First-principles data

formula & space group & system & method & result \\
\hline
FeB-type titanium monosilicide & - & ε_[010] = -1.5%, uniaxial & PBE & density of states within about 0.2 eV of the Fermi energy 0.328 states/eV per atom; strain energy per atom 2.294 meV/atom; σ (uniaxial, tension positive) -3.125 GPa \\
hexagonal MoSiC₂ & P6₃mc & +2% isotropic strain within the (0001) plane & PBEsol & lattice parameter a 3.154 angstrom; unit-cell edge length c 10.99 angstrom; calculated density 5.193 g/cm3; average nearest-neighbor distance ⟨dNN⟩ 1.944 angstrom; shortest Si–neighbor distance in the first coordination shell 1.906 angstrom; largest Si–ligand distance in the first coordination shell 1.940 angstrom \\